Calculated properties

At the r²SCAN level, Zr4Cu3Au (space group Pmm2) (remark: elastically unstable) shows an elastic constant (C11) of 153 GPa, an elastic constant (C12) of 97.5 GPa, an elastic constant (C13) of 106 GPa, an elastic constant (C22) of 189 GPa, an elastic constant (C23) of 115 GPa and an elastic constant (C33) of 194 GPa. According to r2SCAN+rVV10, C₂H₁₂N₆O₈S₂Zn (space group I-42d, #122) has a volume of 10.1 Å³/atom.